At the DFT-LDA level, KLuRuH6 [F-43m] shows an electron effective mass of 0.67 m_0.
According to TPSS, AlHf4N4 [I4/m] (lattice fixed to that of ScHf4N4) has an average DOS within approximately ±0.2 eV of the Fermi level of 0.390 states/eV per atom.